- gas-phase reaction Al(CH3)3 → Al(CH3)2 + CH3: a collision-limit estimate on ωB97M(2)//PBE0-D3(BJ) with Lindemann falloff (remark: not checked against measurements) decadic logarithm of the maximum rate coefficient in s⁻¹ at 300 °C in 100 Pa of N$_{2}$ -14.3
- gas-phase reaction TaF3 → TaF2 + F: a collision-limit estimate on PBE0-D3(BJ) with Lindemann falloff (remark: not checked against measurements; a ground state's spin is unsure; the products need a change of spin) decadic logarithm of the maximum rate coefficient in s⁻¹ at 300 °C in 100 Pa of N$_{2}$ -40.3